Relaxed structures from a DFT study of these cases:
- the sublimation Hf2(thd)2(OiPr)6(s) → Hf2(thd)2(OiPr)6(g); molecular crystal, an ordered model of a disordered crystal
- the sublimation 1/2 Hf2(thd)2(OiPr)6(s) → HfC20H40O5(g); molecular crystal, an ordered model of a disordered crystal
- gaseous Hf2(thd)2(OiPr)6 in the saturated vapor over solid Hf2(thd)2(OiPr)6; molecular crystal, an ordered model of a disordered crystal
- gaseous HfC20H40O5 in the saturated vapor over solid Hf2(thd)2(OiPr)6; molecular crystal, an ordered model of a disordered crystal
- gaseous HfC20H40O5, the monomer of Hf2(thd)2(OiPr)6; an ordered model of a disordered crystal

They can include metastable forms, forms that only their symmetry keeps from distorting, and reference structures, such as a clean host or a free molecule. Many lattices were held, and may come from another functional.

The crystal (HfC20H40O5), relaxed in rev-vdW-DF2 with the lattice free:
{"group": "P-1", "cell": {"a": 10.291, "b": 11.126, "c": 11.774, "alpha": 68.74, "beta": 73.55, "gamma": 71.57}, "sites": [["C", "2i", 0.0165, 0.6659, 0.5654], ["C", "2i", 0.0658, 0.7938, 0.4941], ["C", "2i", 0.0756, 0.6599, 0.174], ["C", "2i", 0.1093, 0.336, 0.4776], ["C", "2i", 0.155, 0.0886, 0.1664], ["C", "2i", 0.166, 0.5932, 0.0761], ["C", "2i", 0.1924, 0.0098, 0.0746], ["C", "2i", 0.2596, 0.9652, 0.6285], ["C", "2i", 0.275, 0.0627, 0.231], ["C", "2i", 0.2924, 0.4858, 0.1181], ["C", "2i", 0.2988, 0.7216, 0.7361], ["C", "2i", 0.3357, 0.486, 0.7506], ["C", "2i", 0.3499, 0.8657, 0.8277], ["C", "2i", 0.3557, 0.8439, 0.7039], ["C", "2i", 0.365, 0.2913, 0.6802], ["C", "2i", 0.3826, 0.6036, 0.7119], ["C", "2i", 0.4212, 0.6336, 0.3414], ["C", "2i", 0.4343, 0.3537, 0.7377], ["C", "2i", 0.4493, 0.2635, 0.8709], ["C", "2i", 0.4944, 0.1708, 0.3694], ["H", "2i", 0.0125, 0.2625, 0.8632], ["H", "2i", 0.0167, 0.1201, 0.4878], ["H", "2i", 0.0339, 0.5865, 0.257], ["H", "2i", 0.0645, 0.0594, 0.2385], ["H", "2i", 0.0848, 0.3263, 0.5774], ["H", "2i", 0.091, 0.8079, 0.3933], ["H", "2i", 0.1031, 0.0308, 0.0305], ["H", "2i", 0.1037, 0.5802, 0.5502], ["H", "2i", 0.1374, 0.7064, 0.2012], ["H", "2i", 0.1428, 0.4292, 0.426], ["H", "2i", 0.1508, 0.9771, 0.6788], ["H", "2i", 0.1595, 0.7907, 0.5237], ["H", "2i", 0.197, 0.2526, 0.4613], ["H", "2i", 0.202, 0.6699, 0.993], ["H", "2i", 0.2216, 0.9021, 0.121], ["H", "2i", 0.2423, 0.8803, 0.8808], ["H", "2i", 0.2445, 0.1251, 0.2929], ["H", "2i", 0.2597, 0.4082, 0.2023], ["H", "2i", 0.2631, 0.2768, 0.7376], ["H", "2i", 0.2635, 0.9555, 0.5375], ["H", "2i", 0.2811, 0.0379, 0.0011], ["H", "2i", 0.2932, 0.0557, 0.6122], ["H", "2i", 0.3031, 0.9576, 0.2867], ["H", "2i", 0.3462, 0.2571, 0.9305], ["H", "2i", 0.3491, 0.3547, 0.586], ["H", "2i", 0.3508, 0.4392, 0.0445], ["H", "2i", 0.3576, 0.7325, 0.3465], ["H", "2i", 0.3634, 0.5285, 0.1385], ["H", "2i", 0.3647, 0.5942, 0.3016], ["H", "2i", 0.3677, 0.0877, 0.1615], ["H", "2i", 0.3873, 0.9548, 0.8089], ["H", "2i", 0.4169, 0.7804, 0.8851], ["H", "2i", 0.421, 0.2525, 0.316], ["H", "2i", 0.4269, 0.5698, 0.4375], ["H", "2i", 0.4327, 0.194, 0.6735], ["H", "2i", 0.4612, 0.0788, 0.3908], ["H", "2i", 0.4851, 0.1883, 0.458], ["H", "2i", 0.4894, 0.8371, 0.1313], ["H", "2i", 0.4905, 0.6009, 0.6658], ["H", "2i", 0.4952, 0.6978, 0.0874], ["Hf", "2i", 0.0194, 0.6182, 0.8569], ["O", "2i", 0.0177, 0.3471, 0.3063], ["O", "2i", 0.0817, 0.5364, 0.0385], ["O", "2i", 0.1158, 0.2262, 0.1037], ["O", "2i", 0.1694, 0.7352, 0.7913], ["O", "2i", 0.2098, 0.4803, 0.8037]]}

A free molecule (40 C, 80 H, 2 Hf and 10 O atoms), relaxed in rev-vdW-DF2:
132
pbc="F F F"
H -2.415 -1.878 4.61
H 2.415 1.878 -4.61
H 0.787 -0.372 5.108
H 2.15 0.157 6.138
H 2.352 -1.227 5.021
H 4.171 1.586 3.253
H 4.373 -0.053 3.933
H 4.176 1.351 5.024
H 1.812 -4.425 0.158
H 3.11 -3.798 -0.895
H 3.513 -4.866 0.483
H 4.458 -1.382 1.702
H 4.734 -2.005 0.052
H 5.114 -3.03 1.468
H -0.787 0.372 -5.108
H -2.15 -0.157 -6.138
H -2.352 1.227 -5.021
H -4.171 -1.586 -3.253
H -4.373 0.053 -3.933
H -4.176 -1.351 -5.024
H -1.812 4.425 -0.158
H -3.11 3.798 0.895
H -3.513 4.866 -0.483
H -4.458 1.382 -1.702
H -4.734 2.005 -0.052
H -5.114 3.03 -1.468
H -1.13 -4.123 -1.458
H -1.136 -2.571 -2.347
H 0.319 -3.073 -1.437
H -3.131 -1.786 0.807
H -3.202 -1.697 -0.978
H -3.269 -3.286 -0.155
H 1.13 4.123 1.458
H 1.136 2.571 2.347
H -0.319 3.073 1.437
H 3.131 1.786 -0.807
H 3.202 1.697 0.978
H 3.269 3.286 0.155
H 0.094 -4.749 2.18
H -1.682 -4.839 2.351
H -0.642 -5.956 3.273
H -1.768 -3.558 5.922
H -1.7 -5.259 5.415
H -2.784 -4.133 4.568
H 0.766 -3.386 5.641
H 1.528 -3.875 4.102
H 0.798 -5.108 5.172
H -3.133 -0.04 5.849
H -4.268 -0.677 4.622
H -4.435 0.989 5.21
H -4.2 0.179 2.238
H -2.999 1.401 1.745
H -4.366 1.859 2.814
H -1.452 1.81 5.193
H -2.823 2.779 4.588
H -1.434 2.426 3.518
H -0.094 4.749 -2.18
H 1.682 4.839 -2.351
H 0.642 5.956 -3.273
H 1.768 3.558 -5.922
H 1.7 5.259 -5.415
H 2.784 4.133 -4.568
H -0.766 3.386 -5.641
H -1.528 3.875 -4.102
H -0.798 5.108 -5.172
H 3.133 0.04 -5.849
H 4.268 0.677 -4.622
H 4.435 -0.989 -5.21
H 4.2 -0.179 -2.238
H 2.999 -1.401 -1.745
H 4.366 -1.859 -2.814
H 1.452 -1.81 -5.193
H 2.823 -2.779 -4.588
H 1.434 -2.426 -3.518
H 1.85 1.687 4.184
H 2.704 -3.123 2.078
H -1.85 -1.687 -4.184
H -2.704 3.123 -2.078
H -0.942 -2.94 0.69
H 0.942 2.94 -0.69
O 0.206 -2.259 2.608
O -0.882 0.193 2.526
O -0.206 2.259 -2.608
O 0.882 -0.193 -2.526
O 1.956 0.189 2.783
O 2.094 -1.813 0.61
O -1.956 -0.189 -2.783
O -2.094 1.813 -0.61
C -1.674 -1.577 3.878
C 1.674 1.577 -3.878
C -0.71 -2.511 3.481
C -1.721 -0.257 3.382
C 0.71 2.511 -3.481
C 1.721 0.257 -3.382
O -0.728 -1.046 -0.085
O 0.728 1.046 0.085
C 1.879 -0.24 5.146
C 3.858 0.912 4.065
C 2.849 -4.054 0.145
C 4.411 -2.281 1.069
C -1.879 0.24 -5.146
C -3.858 -0.912 -4.065
C -2.849 4.054 -0.145
C -4.411 2.281 -1.069
C -0.781 -3.077 -1.438
C -2.818 -2.281 -0.126
C 0.781 3.077 1.438
C 2.818 2.281 0.126
C -0.725 -4.927 2.891
C -1.797 -4.226 5.047
C 0.694 -4.08 4.789
C -3.703 0.213 4.94
C -3.638 1.066 2.575
C -2.078 2.018 4.309
C 0.725 4.927 -2.891
C 1.797 4.226 -5.047
C -0.694 4.08 -4.789
C 3.703 -0.213 -4.94
C 3.638 -1.066 -2.575
C 2.078 -2.018 -4.309
C 2.346 0.703 4.038
C 2.985 -2.827 1.043
C -2.346 -0.703 -4.038
C -2.985 2.827 -1.043
C -1.3 -2.379 -0.189
C 1.3 2.379 0.189
C -0.659 -3.929 4.065
C -2.794 0.741 3.826
C 0.659 3.929 -4.065
C 2.794 -0.741 -3.826
Hf 0.806 -0.577 1.42
Hf -0.806 0.577 -1.42

A free molecule (40 C, 80 H, 2 Hf and 10 O atoms), relaxed in rev-vdW-DF2:
132
pbc="F F F"
H 1.84 2.308 -4.772
H -1.657 -2.524 4.529
H -0.577 -1.482 -4.713
H 0.267 -2.67 -5.75
H 1.173 -1.31 -5.015
H 2.16 -4.275 -2.867
H 2.807 -2.994 -3.929
H 1.903 -4.369 -4.634
H 4.753 -0.408 -0.037
H 4.581 -1.422 1.422
H 5.654 -1.947 0.09
H 2.514 -4.09 -0.285
H 3.263 -3.625 1.268
H 4.287 -4.2 -0.08
H 0.58 1.41 4.642
H -0.203 2.508 5.817
H -1.153 1.215 5.02
H -2.234 4.352 3.185
H -2.834 2.978 4.155
H -1.895 4.285 4.939
H -2.75 4.177 -0.286
H -3.683 3.682 1.152
H -4.538 4.144 -0.352
H -4.743 0.341 -0.261
H -4.858 1.398 1.173
H -5.741 1.822 -0.326
H 3.324 2.522 1.772
H 1.772 2.014 2.505
H 2.837 0.8 1.74
H 2.017 4.205 0.248
H 0.728 3.567 -0.812
H 0.462 3.668 0.953
H -1.819 -1.876 -2.521
H -2.878 -0.626 -1.808
H -3.414 -2.333 -1.85
H -2.212 -4.042 -0.258
H -0.965 -3.422 0.861
H -0.611 -3.547 -0.888
H 4.849 1.309 -1.648
H 4.491 2.922 -2.33
H 5.974 2.057 -2.819
H 3.762 1.698 -5.838
H 5.353 2.228 -5.246
H 3.901 3.153 -4.808
H 4.246 -0.624 -4.84
H 4.696 -0.771 -3.119
H 5.829 -0.019 -4.281
H -0.101 2.292 -6.222
H 0.35 3.759 -5.304
H -1.317 3.544 -5.872
H -0.411 4.086 -2.941
H -1.47 2.887 -2.141
H -2.116 3.935 -3.444
H -1.799 0.628 -5.183
H -2.896 1.98 -4.794
H -2.348 0.869 -3.503
H -4.88 -1.221 1.691
H -4.455 -2.91 2.09
H -5.919 -2.17 2.792
H -3.555 -2.225 5.705
H -5.152 -2.723 5.103
H -3.69 -3.505 4.462
H -4.124 0.195 5.118
H -4.662 0.612 3.468
H -5.726 -0.343 4.543
H 2.388 -1.511 2.506
H 2.39 -0.508 3.974
H 3.147 -2.125 4.013
H 0.849 -1.121 5.95
H -0.025 -2.674 5.936
H 1.752 -2.657 6.007
H 1.002 -3.667 2.428
H 1.775 -4.204 3.944
H -0.004 -4.138 3.827
H -0.172 -3.603 -3.465
H 3.698 -2.198 -1.421
H 0.119 3.632 3.601
H -3.578 2.156 -1.515
H 2.51 1.873 -0.47
H -2.678 -1.688 0.419
O 2.574 0.287 -2.241
O -0.062 0.704 -2.584
O -2.595 -0.261 2.285
O 0.081 -0.52 2.548
O 0.754 -2.066 -2.479
O 2.321 -1.466 -0.066
O -0.861 2.187 2.534
O -2.408 1.578 0.061
C 1.631 1.656 -3.931
C -1.52 -1.761 3.769
C 2.708 1.048 -3.276
C 0.288 1.493 -3.527
C -2.648 -1.152 3.226
C -0.194 -1.424 3.401
O 0.718 1.074 0.152
O -0.839 -0.946 -0.128
C 0.362 -2.039 -4.852
C 1.961 -3.684 -3.774
C 4.701 -1.445 0.326
C 3.392 -3.61 0.174
C -0.347 1.955 4.875
C -1.995 3.682 4.024
C -3.647 3.636 0.052
C -4.81 1.388 0.073
C 2.469 1.833 1.672
C 1.209 3.459 0.172
C -2.543 -1.67 -1.719
C -1.392 -3.314 -0.148
C 4.912 1.928 -2.555
C 4.289 2.137 -4.976
C 4.768 -0.126 -4.006
C -0.444 3.012 -5.462
C -1.234 3.37 -3.101
C -2.045 1.387 -4.422
C -4.877 -1.974 2.491
C -4.106 -2.545 4.807
C -4.681 -0.17 4.24
C 2.306 -1.541 3.602
C 0.873 -2.155 5.571
C 0.928 -3.636 3.526
C 0.666 -2.889 -3.618
C 3.525 -2.172 -0.323
C -0.712 2.906 3.736
C -3.593 2.179 -0.404
C 1.776 2.055 0.335
C -1.914 -1.897 -0.35
C 4.159 1.262 -3.724
C -0.845 2.313 -4.158
C -4.066 -1.48 3.705
C 0.982 -2.179 4.035
Hf 0.944 -0.632 -1.194
Hf -1.077 0.778 1.225

A free molecule (20 C, 40 H, 1 Hf and 5 O atoms), relaxed in rev-vdW-DF2:
66
pbc="F F F"
H 3.415 0.206 1.485
H -2.618 -2.157 2.934
H -3.997 -1.197 3.545
H -2.408 -0.418 3.282
H -4.398 0.762 0.293
H -3.503 1.317 1.731
H -5.109 0.554 1.924
H -1.899 1.66 -3.968
H -3.379 2.226 -3.146
H -2.201 3.412 -3.786
H -1.573 3.418 -0.034
H -3.184 3.276 -0.789
H -2.008 4.474 -1.409
H -2.573 -4.168 -2.961
H -3.019 -2.846 -1.84
H -1.772 -4.033 -1.369
H -0.847 -1.083 -4.386
H -2.465 -1.084 -3.635
H -2.015 -2.374 -4.791
H 2.082 2.046 -2.415
H 3.6 1.138 -2.18
H 3.637 2.919 -2.283
H 4.188 2.309 1.378
H 4.836 3.056 -0.097
H 4.842 1.286 0.066
H 1.986 3.575 1.044
H 1.14 3.486 -0.526
H 2.705 4.34 -0.398
H 3.587 -0.727 3.544
H 4.257 -1.764 2.251
H 3.776 -2.474 3.807
H 2.743 -3.458 1.053
H 1.029 -3.605 1.527
H 2.318 -4.147 2.643
H 1.113 -0.93 4.197
H 1.364 -2.674 4.473
H 0.072 -2.118 3.367
H -4.199 -1.609 1.086
H -0.499 2.611 -2.134
H -0.276 -3.198 -3.187
O 0.857 0.934 -0.504
O 0.438 -1.185 1.036
O -2.352 -0.872 0.634
O -1.7 1.125 -1.377
O -0.57 -1.711 -1.822
C 2.43 0.086 1.05
C 2.008 1.001 0.074
C 1.625 -0.98 1.487
C -3.11 -1.174 2.893
C -4.173 0.531 1.345
C -2.306 2.43 -3.297
C -2.117 3.461 -0.991
C -2.182 -3.46 -2.213
C -1.641 -1.728 -3.981
C 3.058 2.059 -1.911
C 4.264 2.197 0.286
C 2.127 3.472 -0.044
C 3.51 -1.712 3.058
C 2.04 -3.385 1.897
C 1.095 -1.921 3.716
C -3.497 -0.833 1.455
C -1.577 2.407 -1.956
C -1.108 -2.563 -2.822
C 2.885 2.171 -0.383
C 2.093 -1.985 2.542
Hf -0.847 -0.371 -0.465

A free molecule (20 C, 40 H, 1 Hf and 5 O atoms), relaxed in rev-vdW-DF2:
66
pbc="F F F"
H 2.667 2.758 -0.112
H -2.224 0.181 2.861
H -2.41 -0.994 4.195
H -3.384 -1.168 2.706
H -0.722 -3.836 2.314
H -2.485 -3.566 2.368
H -1.511 -3.416 3.86
H -3.865 -1.901 -1.942
H -3.999 -1.688 -0.174
H -5.363 -1.227 -1.241
H -3.762 2.09 -0.292
H -3.986 0.698 0.806
H -5.313 1.203 -0.281
H 1.291 -5.181 -0.882
H 0.762 -3.955 0.309
H 2.134 -3.608 -0.782
H -1.871 -3.697 -2.397
H -1.631 -3.988 -0.65
H -1.141 -5.229 -1.843
H 1.599 0.66 -3.938
H 3.256 0.953 -3.343
H 2.605 1.942 -4.677
H 2.5 4.312 -1.76
H 3.111 4.049 -3.407
H 3.789 3.109 -2.06
H 0.78 3.646 -4.251
H 0.12 3.88 -2.61
H -0.245 2.381 -3.506
H 2.729 3.65 1.985
H 4.035 2.475 1.647
H 3.577 2.844 3.323
H 3.671 -0.017 2.116
H 2.128 -0.573 2.819
H 3.26 0.403 3.8
H 0.499 2.835 2.974
H 1.416 2.073 4.301
H 0.27 1.101 3.331
H -0.325 -1.435 2.884
H -3.934 0.567 -2.264
H 0.596 -3.658 -2.746
O 0.487 0.802 -1.661
O 0.651 0.336 0.946
O -1.284 -1.551 1.074
O -2.265 0.101 -1.182
O 0.084 -2.104 -1.523
C 1.918 1.979 -0.201
C 1.374 1.708 -1.471
C 1.539 1.277 0.949
C -2.396 -0.88 3.1
C -1.517 -3.231 2.774
C -4.266 -1.25 -1.15
C -4.22 1.095 -0.194
C 1.153 -4.101 -0.711
C -1.198 -4.146 -1.651
C 2.347 1.439 -3.733
C 2.86 3.543 -2.461
C 0.531 3.133 -3.309
C 3.181 2.698 2.306
C 2.845 0.259 2.791
C 1.011 1.912 3.289
C -1.309 -1.75 2.471
C -3.678 0.154 -1.267
C 0.184 -3.504 -1.728
C 1.798 2.472 -2.727
C 2.158 1.558 2.321
Hf -0.608 -0.62 -0.495
